Simulation summary

[transition-state theory on r2SCAN+rVV10 (no better than guessing on published processes)] bare W(110) versus amorphous Si3N4 with 4.3 NH2 and 4.3 NH per nm², initial uptake of MoCl5 after the inhibitor benzenethiol (100 Pa; a full layer wherever it stays), precursor at 10 Pa (remark: this method missed its lab check on sticking probabilities; first steps on ideal surfaces, not a film's selectivity; one patch of a glass that a learned potential made; the limits are for a further step that takes 1 s or no time; the slab has a lower form; this approach missed its lab check on selectivity; uptake on Si3N4 may be too high; uptake on W(110) is rough): lower bound on log10(r_uptake on W(110) / r_uptake on Si3N4) at 400 °C = -1.6, lower bound on log10(r_uptake on W(110) / r_uptake on Si3N4) at 550 °C = 6.6, upper bound for the uptake rate on W(110) relative to that on Si3N4, as log10, at 400 °C = 0.1, upper bound for the uptake rate on W(110) relative to that on Si3N4, as log10, at 550 °C = 19.2